Simulation summary

## Ba2LaTaO6 [C2/m], (010) surface, 6.1 Å film
PBEsol results
remark: doubtful: it includes the strain energy of another functional's geometry
surface energy: 1.1 J/m²

## C2SiZr [R3m], (11-20) facet, 9.9 Å thick film
LDA results
remark: doubtful: it includes the strain energy of another functional's geometry
surface energy: 1.5 J/m²

## WMo2N3 [P-6m2], (11-20) surface, 7.1 Å film
PBE results
remark: doubtful: it includes the strain energy of another functional's geometry
surface energy: 1.9 J/m²

## CHfNTi [R3m], (11-20) facet, 6.3 Å thick film
PET-MAD-S 1.6 (machine-learned potential) results
surface energy: 3.4 J/m²

## zinc-blende GaSb, (110) facet, 8.6 Å thick film
PET-OMat-S (machine-learned potential) results
surface energy: 0.4 J/m²

## stishovite (O2Si) [P42/mnm], (001) facet, 4.0 Å thick film
PBE results
surface energy: 2.8 J/m²
observed: O2Si (amorphous): mean surface energy 0.27 J/m² (surface enthalpy)

## Ge4SSeTe2 [Cm], (010) facet, 10.0 Å thick film
r2SCAN results
remark: doubtful: it includes the strain energy of another functional's geometry
surface energy: 0.2 J/m²

## CoLiO2 [P63mc], (11-20) facet, 4.3 Å thick film
PBE results
surface energy: 1.9 J/m²

## SnOS [P213], (001) surface, 8.6 Å film
PBEsol results
surface energy: 0.7 J/m²

## Ge2SeSnTe2 [Cm], (010) facet, 4.2 Å thick film
r2SCAN results
remark: doubtful: it includes the strain energy of another functional's geometry
surface energy: 0.2 J/m²

## CoNiSi2 [Pmc21], (010) facet, 5.8 Å thick film
MACE-MPA-0 (machine-learned potential) results
surface energy: 2.9 J/m²

## AsCo [Pnma], (010) facet, 7.0 Å thick film
MACE-MPA-0 (machine-learned potential) results
surface energy: 1.2 J/m²

## In2Ga3PAs4 [I-4m2], (100) surface, 6.1 Å film
TPSS results
remark: doubtful: it includes the strain energy of another functional's geometry
surface energy: 0.6 J/m²

## L21 Fe2SnTi, (110) facet, 4.2 Å thick film
PBEsol results
remark: doubtful
surface energy: 2.1 J/m²

## GeHfSi3Ti [C2], (100) facet, 6.5 Å thick film
r2SCAN results
remark: doubtful: it includes the strain energy of another functional's geometry
surface energy: 1.8 J/m²

## Al4GeO8 [C2/m], (001) facet, 15.1 Å thick film
PBE results
remark: doubtful: it includes the strain energy of another functional's geometry
surface energy: 1.7 J/m²

## GaAlSe3 [Cc], (010) surface, 6.8 Å film
PET-OMat-S (machine-learned potential) results
surface energy: 0.1 J/m²

## CdLi2P2Zn [R3m], (11-20) facet, 4.2 Å thick film
PBE results
surface energy: 0.5 J/m²

## Hg2SeTe [P3m1], (11-20) facet, 4.4 Å thick film
PBEsol results
remark: doubtful: it includes the strain energy of another functional's geometry
surface energy: 0.1 J/m²

## galena (PbS) [Fm-3m], (110) facet, 10.4 Å thick film
PBEsol results
surface energy: 0.6 J/m²

## Mo2Nb2W [C2/m], (110) facet, 12.7 Å thick film
PBEsol results
surface energy: 3.2 J/m²

## SbSn [I-4m2], (100) facet, 6.0 Å thick film
MACE-MPA-0 (machine-learned potential) results
surface energy: 0.2 J/m²

## CoHfNiSi2 [I-4m2], (100) facet, 3.7 Å thick film
PBE results
surface energy: 2.1 J/m²

## AlGaO3 [R3c], (11-20) facet, 9.8 Å thick film
PET-OMat-S (machine-learned potential) results
surface energy: 1.5 J/m²